{"formula": "Nb3Si", "sg": "I-4", "case": "spin polarisation off", "experimental value": "Nb3Si (Ni3P type): density 7.3 g/cm³", "xc": "DFT-r2SCAN", "ρ [g/cm³]": 7.47, "cohesive energy per atom [eV/atom]": 6.44, "density of states at the Fermi level [per eV per atom]": 0.69}
{"formula": "RaBaMn4P4", "sg": "P4/mmm", "xc": "DFT-r2SCAN", "ΔE_f [eV/atom]": -1.0}